{"compound": "barium magnesium phosphide BaMg2P2", "space_group": "P-3m1", "method": "strained cells' stresses (r2SCAN+rVV10)", "longitudinal modulus, as AMSET was given it [GPa]": 112}
{"compound": "indium fluoride In2F3", "space_group": "C2/m", "method": "r2SCAN+rVV10", "bulk modulus [GPa]": 40}